DFT results

Calculations on tetragonal CsLa7As4Te2Se in I-4m2, tetragonal with r2SCAN+rVV10 (remark: the magnetic order is undecided) yield a maximum local moment m_max of 0.06 μ_B, a Js of 0.02 T and an abs(P(EF)) of 12 %.